When cubic V6ZnAu intermetallic (space group #200) is calculated with MACE-MPA-0 (machine-learned potential), the isotropic aggregate V_P is 4.548 km/s, the speed of sound (shear waves, polycrystal) is 1.854 km/s and the θ_D from the mean sound velocity is 259.1 K. When cubic scandium antimonide Sc3Sb (space group #223) is calculated with PET-MAD-S 1.6 (machine-learned potential), the isotropic aggregate V_P is 4.778 km/s, the speed of sound (shear waves, polycrystal) is 2.617 km/s and the θ_D from the mean sound velocity is 307.6 K.